First-principles data

| Compound | Space group | Case | Theory | Remark | Result |
|---|---|---|---|---|---|
| RhSbSe4 | C2/m, #12 | freestanding sheet, 1-layer slab | rVV10 | - | cleaving energy 0.44 J/m2 |
| Ca2Ge3O8 | C2/m, #12 | (110)-oriented surface, 5.1 Å thin film | r2SCAN+D3(BJ)-ATM | - | ionisation energy 7.25 eV |
| Mg2PdAl | P63/mmc | (0001) surface, 4.3 Å film | BLYP | - | D(E) averaged from about 0.2 eV below to about 0.2 eV above E_F 0.375 states/eV per atom |
| Rb2CdSnTe4 | I-42m | (100) surface, 4.4 Å film | hybrid DFT (HSE06) | - | calculated minimum vertical band gap 2.450 eV |
| VCo3 | R-3m, #166 | (0001)-oriented surface, 8.0 Å thin film | DFT (r2SCAN) | doubtful | surface energy σ 2.04 J/m2 |
| MnRh6SiAs3 | P-6m2, #187 | neutral point defect As_Rh (4-fold site), 33-site supercell | DFT (PBEsol) | - | D(E) averaged from about 0.4 eV below to about 0.4 eV above E_F 0.495 states/eV per atom; spin polarisation in the vicinity of the Fermi level -12.74 %; M_tot per cell 12.83 Bohr magnetons; maximum site-projected spin moment 4.185 Bohr magnetons |
| Mg7In2 | P-31m, #162 | neutral point defect H_i, In-rich case, periodic cell with 27 atoms | WC | doubtful: it includes the strain energy of another functional's geometry | energy of formation -0.13 eV |
| In6Ga6PN9As2 | Pm, #6 | dopants close together | BEEF-vdW | doubtful: it includes the strain energy of another functional's geometry | energy of the pair relative to the two isolated defects -0.108 eV |
| CrMo2CN2 | P-6m2, #187 | - | hybrid DFT (HSE06) | - | calculated electronic band gap 0.00 eV |
| Sc4Ga5Al | P4/m | neutral Al-on-Ga antisite (9-fold site), 30-atom cell | DFT-LDA | - | D(E) averaged from about 0.4 eV below to about 0.4 eV above E_F 0.500 states/eV per atom |
| YRh2NiSi2 | Imma | Pt substituting for Ni, 1 in 6 | hybrid DFT (HSE06) | - | D(E) averaged from about 0.4 eV below to about 0.4 eV above E_F 0.261 states/eV per atom |
| Cs2OsCl4Br2 | I4/mmm, #139 | neutral point defect Cl_Br, 36-site supercell | DFT (r2SCAN) | doubtful: the cells may differ in a second way, such as a distortion that only some of them made, so their differences needn't come from the stated change | D(E) averaged from about 0.4 eV below to about 0.4 eV above E_F 0.334 states/eV per atom; spin polarisation in the vicinity of the Fermi level -97.99 % |
| La2Ir4AlSn3 | P-4m2, #115 | neutral point defect Al_Ir (site 3 of 3), 30-site supercell | DFT (r2SCAN) | - | average outward relaxation of the first-neighbor shell around the defect 0.068 Å; max. displacement of host atoms 0.179 Å |
| BeAg2SnS4 | I-42m, #121 | - | PET-OMat-S (machine-learned potential) | - | lowest zone-centre optic mode frequency (negative when imaginary) 54.76 1/cm |
| Cd2GeSiP4 | I-4, #82 | point defect Se_P, substituted fraction x = 1/20 | DFT-LDA | doubtful: it includes the strain energy of another functional's geometry | substitution energy E_sub 0.47 eV |
| MgHgZnS3 | Imm2, #44 | (010)-oriented surface, 8.0 Å thin film | hybrid DFT (HSE06) | - | surface energy σ 0.40 J/m2 |